Calculated properties

Q: What does HSE06 give for In2Rb4S5 in No. 2?
A: The calculated E_gap is 3.15 eV.